Calculated properties

Formula  Case  Method  Remark  Segregation energy from the same defect in bulk Si (negative if bound) [eV]
diffusion of the pair of substitutional Ge and a vacancy on Si sites along the Σ5 (210)[001] symmetric tilt grain boundary in diamond-cubic Si  charge 0  DD-PBE0  not checked against measurements  -1.83